Simulation summary

* MnFeS2 in P-4m2, No. 115, two-dimensional structure, 2 monolayers: PBEsol+DMFT largest paramagnetic-state d-shell local moment at long times 2.645 μ_B, instantaneous d-shell moment (maximum over sites) 3.135 μ_B
* ordered Cd0.25Zn0.75O in Pm, No. 6, Ag substituting for Cd (site 2 of 2), 1 out of 4: r2SCAN meta-GGA lattice constant a 5.748 Å, b-axis lattice constant 3.282 Å, cell parameter along the c axis 10.82 Å, avg. dopant–NN distance (4 neighbors) 2.211 Å, atomic volume change ΔΩ/Ω0 -0.442 %
* Pb5CdSe3Te3 in P3m1, No. 156, neutral antisite Se on the Te sublattice (site 1 of 3), 36 atoms per supercell: HISS+SOC theoretical widest band gap in the vicinity of the Fermi level 0.455 eV, theoretical ε(lowest unoccupied) − ε(highest occupied) 0.455 eV
* LaCoAs2 in P4/nmm, No. 129, neutral antisite As on the Co sublattice, 32 atoms per supercell: PBEsol+DMFT largest paramagnetic-state d-shell local moment at long times 0.500 μ_B, instantaneous d-shell moment (maximum over sites) 1.488 μ_B
* Ag14InSn in P4/mmm, No. 123, neutral interstitial Ar, 32-atom simulation cell, with respect to the elemental phases: r2SCAN meta-GGA formation energy E_f 6.3 eV
* Sc6PtSe2 in P-62m: HSEsol DOS near EF (about ±0.4 eV) 0.726 states/eV per atom
* Sr2YAgSe4 in P2/m, No. 10: PET-OMAD-S (machine-learned potential) elastic-constant Debye temperature TD 231.2 K
* Zr3Rh2PdAl3 in P-62m, No. 189, (10-10)-oriented surface, 6.2 Å slab: DFT (PBEsol) electron work function 3.8 eV
* CaPt2GeSi in P4/nmm, (100) surface, 8.5 Å film: r2SCAN meta-GGA DOS near EF (about ±0.2 eV) 0.528 states/eV per atom
* V3PdCu in I4mm, No. 107, (110)-oriented surface, 4.2 Å slab: optPBE-vdW theoretical band gap Eg 0.0 eV
* KLiCdO2 in C2/m, No. 12: vdW-DF-C09 theoretical band gap Eg 1.3 eV
* TiSnPt2Se8 in Cm, No. 8, two-dimensional structure, 3 monolayers: HSE06+D3 (remark: doubtful: the reference from which the result counts may be unsound) electron affinity (EA) 4.7 eV
* KInSe in Cmcm, No. 63, (110)-oriented surface, 11.8 Å slab: r2SCAN meta-GGA average distance from each atom to its closest neighbor 2.818 Å, z_max − z_min of the slab's atomic positions 10.49 Å, min. internuclear distance 2.524 Å
* WGe2 in I4/mmm, No. 139: optB86b-vdW DOS near EF (about ±0.4 eV) 0.266 states/eV per atom
* Co3Ag2Al in C2/m, No. 12, (100)-oriented surface, 12.2 Å slab: r2SCAN meta-GGA theoretical band gap Eg 0.0 eV
* NbPd14Au in P4/mmm, neutral Nb-on-Pd antisite (site 2 of 5), 32-atom cell: r2SCAN meta-GGA DOS near EF (about ±0.4 eV) 0.869 states/eV per atom
* Gd2Co2BC3 in P1: r2SCAN meta-GGA (remark: doubtful) formation energy -0.4 eV/atom
* ZrRhAs in Pnma, No. 62, (010)-oriented surface, 7.8 Å slab: rVV10 (remark: doubtful: it includes the strain energy of another functional's geometry) surface energy γ 2.0 J/m2
* CrRhPt14 in P4/mmm, No. 123, neutral Pt vacancy defect (site 3 of 5), 32 atoms per supercell: r2SCAN meta-GGA (remark: doubtful) total magnetic moment per cell 0.925 μ_B
* ordered ReSe0.5Te1.5 in P-1, No. 2, two-dimensional structure, 2 monolayers: HSE06+D3 theoretical band gap Eg 1.3 eV
* Pt5Cu4 in I4/mmm, No. 139: WC DOS near EF (about ±0.2 eV) 0.945 states/eV per atom
* C15 TaV2, Na substituting for Ta, 1 out of 8: DFT (PBEsol) ΔE_sub 4.8 eV
* HfSnS2Te2 in P-3m1, No. 164, neutral interstitial H, 24-atom simulation cell, with respect to the elemental phases: HSE06+D3(BJ) (remark: doubtful: it includes the strain energy of another functional's geometry) formation energy E_f 0.5 eV
* AgIn2AsSe2 in I-4m2, No. 119, (100)-oriented surface, 8.5 Å slab: GAM theoretical band gap Eg 0.0 eV
* Y2Sc3In3N8 in P-4m2, No. 115: HSE06 hybrid DFT lattice constant a 4.663 Å, cell parameter along the c axis 9.280 Å
* SrLa5Au6 in C2/m, No. 12: mBEEF DOS near EF (about ±0.4 eV) 0.728 states/eV per atom
* NbSnS2Se2 in P-3m1, No. 164, Bi substituting for Sn, 1 out of 4: SCAN+rVV10 (remark: doubtful: it includes the strain energy of another functional's geometry) ΔE_sub 1.6 eV
* K6H4ClF in C2/m: r2SCAN+D4 (remark: doubtful: it includes the strain energy of another functional's geometry) formation energy -1.1 eV/atom
* In8Te2Se3S3, neutral In-on-Se antisite (site 2 of 3) in a sheet, 32-atom cell: HSE06 hybrid DFT theoretical ε(lowest unoccupied) − ε(highest occupied) 0.000 eV
* Au4ZnGe in Fddd, No. 70, neutral antisite Ge on the Zn sublattice, 36-atom simulation cell, with respect to the elemental phases: PET-OMat-S (machine-learned potential) (remark: doubtful: it relaxed to a cell whose proportions differ from the given one's by over 8%) formation energy E_f 0.4 eV
* V4MoMn5 in P4/mmm, No. 123, (101)-oriented surface, 11.2 Å slab: r2SCAN+rVV10 DOS near EF (about ±0.2 eV) 0.608 states/eV per atom
* Ba2LaRuO6 in R-3, No. 148, neutral interstitial Co, 30 atoms per supercell: r2SCAN meta-GGA (remark: not the ground state) maximum host-atom displacement Δr_max 0.581 Å